Calculated properties

With DFT (PBEsol), we obtain for Pt3In3Ga2 [Pmm2] a crystal density of 11.45 g/cm^3, a mean nearest-neighbour distance of 2.636 Å, a cell parameter a of 3.573 Å, a lattice parameter b of 6.989 Å, a unit-cell edge length c of 6.209 Å and a mean bond length between the In site and its 12 nearest neighbours of 3.116 Å.
With DFT (PBEsol), we obtain for cubic antiperovskite SnCa3O a compression modulus of 60 GPa.